{"formula": "InGaZnO4", "sg": "P2/m", "case": "pair made of nitrogen substituting for oxygen and an indium vacancy defect, Ga and Zn ordered in rows, charge -1, spin 1/2, on the In site with 6 O at a mean 2.19 Å and the O site with 1 Ga and 3 In at a mean 2.15 Å, about C1 symmetry, nucleus: Zn with 4 O at 1.93 to 2.10 Å, 2.92 Å from the atom with the most spin", "xc": "PBEsol on HSE06 geometries", "remark": "this charge is never the stable one", "⁶⁷Zn quadrupolar coupling constant CQ [MHz]": 19.9, "spin density integrated over the atom's Voronoi cell [electrons]": 0.003}
{"formula": "amorphous Ga-Zn oxide (Ga:Zn = 2:1)", "case": "Ga atom (bonded to 4 O; 3.96 Å from the defect) at an O vacancy (charge 0; the missing O was bonded to 3 Ga; nearest metals Ga at 1.4 Å, Ga at 1.9 Å, Ga at 2.7 Å, Zn at 3.2 Å and Ga at 3.5 Å)", "xc": "DFT (r2SCAN)", "remark": "not checked against measurements; a learned potential made the glass; with the core hole its sign may differ", "initial-state contribution to the Ga 1s binding energy shift from the average over Ga atoms in the defect-free film [eV]": -0.36, "Ga 1s BE shift (initial state only, same atom, defective minus pristine) [eV]": -0.50}